{"compound": "TiMo2S5Se", "space_group": "Cm", "system": "sheet, 2 layers", "method": "r2SCAN+D3(BJ)", "remark": "doubtful: the gap is so narrow that the bands may be crossed or inverted", "computed lowest direct bandgap [eV]": 0.270}
{"compound": "BaPdP (barium palladium phosphide)", "space_group": "No. 194", "system": "(11-20) surface, 10.4 Å slab", "method": "r2SCAN+SOC", "remark": "doubtful", "N(E) within ~0.2 eV of EF [states/eV per atom]": 0.719}
{"compound": "intermetallic Fe₂Pt₂PdNi₂", "space_group": "No. 12", "method": "MACE-MPA-0 (machine-learned potential)", "arithmetic mean of the Voigt and Reuss shear moduli [GPa]": 75.76, "polycrystalline Young's modulus (Hill) [GPa]": 201.1, "Voigt-Reuss-Hill Poisson ratio ν_VRH": 0.327, "longitudinal sound velocity vl (polycrystalline) [km/s]": 4.798, "vt (polycrystal) [km/s]": 2.432, "Debye temperature from elastic wave velocities [K]": 341.3}
{"compound": "Pd2B", "space_group": "Pnnm", "system": "(010) surface, 7.6 Å film", "method": "optB88-vdW", "workfunction [eV]": 4.6}
{"compound": "Hf2Ti2Se7Te", "system": "sheet", "method": "r2SCAN meta-GGA", "N(E) within ~0.4 eV of EF [states/eV per atom]": 0.293}
{"compound": "KBO₂", "space_group": "No. 167", "system": "neutral O monovacancy (V_O) (6-fold site), supercell of 48 atoms", "method": "r2SCAN+D4", "computed largest Eg near the Fermi energy [eV]": 2.903, "computed HOMO-LUMO gap [eV]": 2.903}
{"compound": "ZrNiGe (zirconium nickel germanide)", "space_group": "No. 129", "method": "HSEsol", "N(E) within ~0.2 eV of EF [states/eV per atom]": 0.323}
{"compound": "intermetallic TiVAl₂", "system": "(100) film, approximately 8 Å in thickness, {110}-oriented in the parent tetragonal frame, thallium in place of the outermost aluminum", "method": "r2SCAN meta-GGA", "remark": "doubtful", "workfunction [eV]": 4.1}
{"compound": "bandylite (H₄CuBO₄Cl)", "system": "neutral Cu monovacancy (V_Cu), supercell of 44 atoms", "method": "r2SCAN+D3(BJ)", "cell spin magnetic moment [μ_B]": 5, "highest spin magnetic moment among all atomic sites [μ_B]": 0.996}
{"compound": "ordered LiBr₀.₅I₀.₅", "space_group": "No. 122", "system": "(110) surface, 6.4 Å slab", "method": "HSE06 hybrid DFT", "average nearest-neighbor distance ⟨dNN⟩ [Å]": 2.508, "slab thickness between the outermost nuclei [Å]": 4.768, "shortest interatomic contact [Å]": 2.418}
{"compound": "ordered Hf₀.₂₅Zr₀.₂₅Ti₀.₅N", "space_group": "No. 99", "method": "DFT (PBEsol)", "remark": "without LO-TO splitting", "highest-frequency Γ mode without LO–TO splitting [1/cm]": 625}
{"compound": "intermetallic PdAu₁₄In", "space_group": "No. 38", "system": "neutral Pd-on-Au antisite defect (Pd_Au) (site 3 of 7), supercell of 32 atoms", "method": "DFT (PBEsol)", "N(E) within ~0.4 eV of EF [states/eV per atom]": 0.300}
{"compound": "ScTaCr4", "space_group": "F-43m", "system": "neutral Cr vacancy, 24-atom cell, from the pure elements", "method": "PET-OMat-S (machine-learned potential)", "ΔEf [eV]": 2.9}
{"compound": "intermetallic Ba₄Sr₅Ir", "space_group": "No. 139", "method": "vdW-DF-cx", "N(E) within ~0.4 eV of EF [states/eV per atom]": 0.861}
{"compound": "Nb2MoCo", "space_group": "Fm-3m", "system": "Cr substituting for Nb, 1 in 16", "method": "DFT (PBEsol)", "N(E) within ~0.4 eV of EF [states/eV per atom]": 0.824, "spin polarization P close to the Fermi level [%]": 24.80, "cell spin magnetic moment [μ_B]": 9.687, "highest spin magnetic moment among all atomic sites [μ_B]": 1.915}
{"compound": "intermetallic NbNi₂Sn", "space_group": "No. 225", "system": "(110) surface, 8.7 Å slab", "method": "r2SCAN+rVV10", "surface energy [J/m2]": 1.7}
{"compound": "intermetallic NbVW₂", "space_group": "No. 216", "system": "Ti atom occupying a vanadium lattice site (Ti_V), 1/8 substitution", "method": "DFT (PBEsol)", "N(E) within ~0.4 eV of EF [states/eV per atom]": 0.872}
{"compound": "intermetallic Hf₅Fe₄Pd", "space_group": "No. 123", "system": "(101) surface, 9.1 Å slab", "method": "r2SCAN+rVV10", "remark": "doubtful: it includes the strain energy of another functional's geometry", "surface energy [J/m2]": 3.0}
{"compound": "MgNi6Ge6", "space_group": "P6/mmm", "system": "(10-11) surface, 11.4 Å film", "method": "DFT (PBEsol)", "workfunction [eV]": 3.9}
{"compound": "YbVO₃ (ytterbium vanadium oxide)", "space_group": "No. 62", "method": "HSE06 hybrid DFT", "magnetic moment per atom [μ_B/atom]": 0.2}
{"compound": "MnFe₃Sn₂F₁₂ (manganese iron tin fluoride)", "space_group": "No. 5", "method": "DFT (PBEsol)", "heat of formation [eV atom⁻¹]": -2.0}
{"compound": "intermetallic PtAg₃", "space_group": "No. 12", "system": "(010) surface, 5.7 Å slab", "method": "BEEF-vdW", "computed Eg [eV]": 0.0}
{"compound": "TaRh2Al", "space_group": "I4/mmm", "system": "(100) surface, 10.1 Å film", "method": "DFT (PBEsol)", "N(E) within ~0.2 eV of EF [states/eV per atom]": 0.647}
{"compound": "MoRb₂Br₅I", "space_group": "No. 107", "method": "HSE06 hybrid DFT", "N(E) within ~0.4 eV of EF [states/eV per atom]": 0.016, "highest spin magnetic moment among all atomic sites [μ_B]": 1.645}